r2SCAN predicts that Sc3MgNi2 [P4/mmm] (remark: metallic, and in good metals electrons carry most of the heat) has a K/G of 1.89, a longitudinal acoustic velocity of 5.55 km/s, a sound velocity vT (shear mode) of 3.09 km/s, a vm of 3.44 km/s, a Debye temperature of 389 K and an amorphous limit of the lattice thermal conductivity of 0.94 W m⁻¹ K⁻¹.
r2SCAN+rVV10 predicts that C17H14N2O [P-1] has a K/G of 3.19, a longitudinal acoustic velocity of 3.57 km/s, a sound velocity vT (shear mode) of 1.68 km/s, a vm of 1.89 km/s, a Debye temperature of 266 K and an amorphous limit of the lattice thermal conductivity of 0.86 W m⁻¹ K⁻¹.
r2SCAN gives Sc2PdGa9 [P4/mmm] (remark: metallic, and in good metals electrons carry most of the heat) a K/G of 2.62, a longitudinal acoustic velocity of 4.36 km/s, a sound velocity vT (shear mode) of 2.19 km/s, a vm of 2.46 km/s, a Debye temperature of 287 K and an amorphous limit of the lattice thermal conductivity of 0.75 W m⁻¹ K⁻¹.
r2SCAN gives Y3MoC3 [Cmcm] (remark: metallic, and in good metals electrons carry most of the heat) a K/G of 1.81, a longitudinal acoustic velocity of 6.21 km/s, a sound velocity vT (shear mode) of 3.50 km/s, a vm of 3.90 km/s, a Debye temperature of 449 K and an amorphous limit of the lattice thermal conductivity of 1.1 W m⁻¹ K⁻¹.
r2SCAN predicts that SrGaO(BO3) [Pccn] has a K/G of 2.75, a longitudinal acoustic velocity of 5.30 km/s, a sound velocity vT (shear mode) of 2.62 km/s, a vm of 2.94 km/s, a Debye temperature of 361 K and an amorphous limit of the lattice thermal conductivity of 1.0 W m⁻¹ K⁻¹.
r2SCAN predicts that YTi2Al20 [Fd-3m] (remark: metallic, and in good metals electrons carry most of the heat) has a K/G of 1.50, a longitudinal acoustic velocity of 7.58 km/s, a sound velocity vT (shear mode) of 4.50 km/s, a vm of 4.99 km/s, a Debye temperature of 580 K and an amorphous limit of the lattice thermal conductivity of 1.4 W m⁻¹ K⁻¹.
r2SCAN gives Zr3Fe8Ge [R3m] (remark: metallic, and in good metals electrons carry most of the heat) a K/G of 2.09, a longitudinal acoustic velocity of 5.62 km/s, a sound velocity vT (shear mode) of 3.03 km/s, a vm of 3.39 km/s, a Debye temperature of 415 K and an amorphous limit of the lattice thermal conductivity of 1.1 W m⁻¹ K⁻¹.
r2SCAN predicts that Au5In4Ge [P1] (remark: metallic, and in good metals electrons carry most of the heat) has a K/G of 4.98, a longitudinal acoustic velocity of 2.84 km/s, a sound velocity vT (shear mode) of 1.13 km/s, a vm of 1.28 km/s, a Debye temperature of 138 K and an amorphous limit of the lattice thermal conductivity of 0.37 W m⁻¹ K⁻¹.
r2SCAN+U predicts that O3-type sodium cobalt oxide has a K/G of 1.49, a longitudinal acoustic velocity of 7.70 km/s, a sound velocity vT (shear mode) of 4.58 km/s, a vm of 5.07 km/s, a Debye temperature of 718 K and an amorphous limit of the lattice thermal conductivity of 2.1 W m⁻¹ K⁻¹.
r2SCAN gives MgMnPdPt [I-4m2] (remark: metallic, and in good metals electrons carry most of the heat) a K/G of 2.46, a longitudinal acoustic velocity of 4.52 km/s, a sound velocity vT (shear mode) of 2.32 km/s, a vm of 2.60 km/s, a Debye temperature of 312 K and an amorphous limit of the lattice thermal conductivity of 0.83 W m⁻¹ K⁻¹.
r2SCAN gives SrRh2Zn2 [I4/mmm] a K/G of 3.44, a longitudinal acoustic velocity of 4.11 km/s, a sound velocity vT (shear mode) of 1.88 km/s, a vm of 2.12 km/s, a Debye temperature of 237 K and an amorphous limit of the lattice thermal conductivity of 0.62 W m⁻¹ K⁻¹.
r2SCAN predicts that Y3Pd2Zn4 [C2/m] (remark: metallic, and in good metals electrons carry most of the heat) has a K/G of 3.33, a longitudinal acoustic velocity of 4.03 km/s, a sound velocity vT (shear mode) of 1.86 km/s, a vm of 2.10 km/s, a Debye temperature of 231 K and an amorphous limit of the lattice thermal conductivity of 0.59 W m⁻¹ K⁻¹.
r2SCAN gives Hf3CrAl3Ge2 [P-62m] (remark: metallic, and in good metals electrons carry most of the heat) a K/G of 1.86, a longitudinal acoustic velocity of 5.04 km/s, a sound velocity vT (shear mode) of 2.82 km/s, a vm of 3.14 km/s, a Debye temperature of 364 K and an amorphous limit of the lattice thermal conductivity of 0.90 W m⁻¹ K⁻¹.
r2SCAN predicts that Ba7In4 [P-6m2] (remark: metallic, and in good metals electrons carry most of the heat) has a K/G of 3.13, a longitudinal acoustic velocity of 2.37 km/s, a sound velocity vT (shear mode) of 1.12 km/s, a vm of 1.26 km/s, a Debye temperature of 105 K and an amorphous limit of the lattice thermal conductivity of 0.20 W m⁻¹ K⁻¹.
r2SCAN gives swedenborgite NaBe4SbO7 a K/G of 1.57, a longitudinal acoustic velocity of 9.25 km/s, a sound velocity vT (shear mode) of 5.43 km/s, a vm of 6.02 km/s, a Debye temperature of 871 K and an amorphous limit of the lattice thermal conductivity of 2.6 W m⁻¹ K⁻¹.
r2SCAN predicts that K3LuV2O8 [P-3m1] has a K/G of 1.77, a longitudinal acoustic velocity of 4.83 km/s, a sound velocity vT (shear mode) of 2.74 km/s, a vm of 3.05 km/s, a Debye temperature of 360 K and an amorphous limit of the lattice thermal conductivity of 0.91 W m⁻¹ K⁻¹.
r2SCAN gives YCu4Au [F-43m] (remark: metallic, and in good metals electrons carry most of the heat) a K/G of 2.98, a longitudinal acoustic velocity of 4.31 km/s, a sound velocity vT (shear mode) of 2.08 km/s, a vm of 2.34 km/s, a Debye temperature of 284 K and an amorphous limit of the lattice thermal conductivity of 0.79 W m⁻¹ K⁻¹.
r2SCAN+rVV10 predicts that C26H48Cl2P2Pd [P1] has a K/G of 2.21, a longitudinal acoustic velocity of 3.64 km/s, a sound velocity vT (shear mode) of 1.93 km/s, a vm of 2.16 km/s, a Debye temperature of 316 K and an amorphous limit of the lattice thermal conductivity of 1.0 W m⁻¹ K⁻¹.
r2SCAN predicts that CaMgAg2Al2 [P-3m1] (remark: metallic, and in good metals electrons carry most of the heat) has a K/G of 1.75, a longitudinal acoustic velocity of 4.80 km/s, a sound velocity vT (shear mode) of 2.74 km/s, a vm of 3.04 km/s, a Debye temperature of 328 K and an amorphous limit of the lattice thermal conductivity of 0.75 W m⁻¹ K⁻¹.
r2SCAN gives Au3AlBi2 [Pm] (remark: metallic, and in good metals electrons carry most of the heat) a K/G of 3.64, a longitudinal acoustic velocity of 2.85 km/s, a sound velocity vT (shear mode) of 1.28 km/s, a vm of 1.44 km/s, a Debye temperature of 153 K and an amorphous limit of the lattice thermal conductivity of 0.38 W m⁻¹ K⁻¹.
r2SCAN gives hexagonal Laves phase TaFe2 (remark: metallic, and in good metals electrons carry most of the heat) a K/G of 1.88, a longitudinal acoustic velocity of 5.26 km/s, a sound velocity vT (shear mode) of 2.93 km/s, a vm of 3.27 km/s, a Debye temperature of 408 K and an amorphous limit of the lattice thermal conductivity of 1.1 W m⁻¹ K⁻¹.
r2SCAN gives Cs8Ga11Cl [R-3c] a K/G of 1.52, a longitudinal acoustic velocity of 2.47 km/s, a sound velocity vT (shear mode) of 1.46 km/s, a vm of 1.62 km/s, a Debye temperature of 145 K and an amorphous limit of the lattice thermal conductivity of 0.27 W m⁻¹ K⁻¹.
r2SCAN gives Y3Co2Ag [P4/mmm] (remark: metallic, and in good metals electrons carry most of the heat) a K/G of 1.79, a longitudinal acoustic velocity of 4.43 km/s, a sound velocity vT (shear mode) of 2.50 km/s, a vm of 2.79 km/s, a Debye temperature of 301 K and an amorphous limit of the lattice thermal conductivity of 0.69 W m⁻¹ K⁻¹.
r2SCAN+rVV10 gives La3GeBi [Cmcm] (remark: metallic, and in good metals electrons carry most of the heat) a K/G of 1.66, a longitudinal acoustic velocity of 3.45 km/s, a sound velocity vT (shear mode) of 1.99 km/s, a vm of 2.21 km/s, a Debye temperature of 205 K and an amorphous limit of the lattice thermal conductivity of 0.40 W m⁻¹ K⁻¹.